DFT results

Within DFT (LDA), orthorhombic Al3TlInSb5 (No. 44) (remark: without LO-TO splitting) is found to have a highest phonon wavenumber at q = 0 (without LO–TO splitting) of 326 1/cm.
trigonal In2Cu3Ni (No. 164) was studied in MACE-MPA-0 (machine-learned potential) (remark: without LO-TO splitting), where its highest phonon wavenumber at q = 0 (without LO–TO splitting) equals 184 1/cm.
Within r2SCAN+D3(BJ), monoclinic Ge4S7Te (No. 6) (remark: without LO-TO splitting) is found to have a highest phonon wavenumber at q = 0 (without LO–TO splitting) of 397 1/cm.
rhombohedral Hg6CdS7 (No. 160) was studied in DFT-PBEsol (remark: without LO-TO splitting), where its highest phonon wavenumber at q = 0 (without LO–TO splitting) equals 287 1/cm.
rhombohedral Co3RuY2 (No. 166) was studied in DFT-PBEsol (remark: without LO-TO splitting), where its highest phonon wavenumber at q = 0 (without LO–TO splitting) equals 257 1/cm.
Within DFT-r2SCAN, orthorhombic Sn3Si2Ge (No. 44) (-0.5% biaxial strain in the (001) plane) (remark: without LO-TO splitting) is found to have a highest phonon wavenumber at q = 0 (without LO–TO splitting) of 386 1/cm.
orthorhombic Al5GaP3As3 (No. 25) was studied in PET-OMAD-S (machine-learned potential) (remark: without LO-TO splitting), where its highest phonon wavenumber at q = 0 (without LO–TO splitting) equals 433 1/cm.
Within PET-OMAD-S (machine-learned potential), InGa4P4Sb (R3m) (remark: without LO-TO splitting) is found to have a highest phonon wavenumber at q = 0 (without LO–TO splitting) of 362 1/cm.
HfTiCoNi (Amm2) was studied in DFT-r2SCAN (remark: without LO-TO splitting), where its highest phonon wavenumber at q = 0 (without LO–TO splitting) equals 248 1/cm.
In5PAs4 (I-4m2) (-1.2% biaxial strain in the (001) plane) was studied in DFT-r2SCAN (remark: without LO-TO splitting), where its highest phonon wavenumber at q = 0 (without LO–TO splitting) equals 313 1/cm.
Within PET-MAD-S 1.6 (machine-learned potential), MgLa4Ga (P4/mmm) (remark: without LO-TO splitting) is found to have a highest phonon wavenumber at q = 0 (without LO–TO splitting) of 194 1/cm.
Within B3LYP, RbCl2F (P4/mmm) (+1% uniaxial strain along [100]) (remark: without LO-TO splitting) is found to have a highest phonon wavenumber at q = 0 (without LO–TO splitting) of 464 1/cm.
tetragonal Ni2SrSi2N (No. 139) (+3% uniaxial strain along [100], other dimensions held) was studied in DFT-r2SCAN (remark: without LO-TO splitting), where its highest phonon wavenumber at q = 0 (without LO–TO splitting) equals 918 1/cm.
Within DFT-r2SCAN, tetragonal CoV2 (No. 140) (on the lattice of Ta2Co) (remark: without LO-TO splitting) is found to have a highest phonon wavenumber at q = 0 (without LO–TO splitting) of 263 1/cm.
Within DFT-r2SCAN, BeCd2ZnTe4 (I-4) (remark: without LO-TO splitting) is found to have a highest phonon wavenumber at q = 0 (without LO–TO splitting) of 418 1/cm.
tetragonal Cu2AgAsSe4 (No. 121) was studied in DFT-PBEsol (remark: without LO-TO splitting), where its highest phonon wavenumber at q = 0 (without LO–TO splitting) equals 232 1/cm.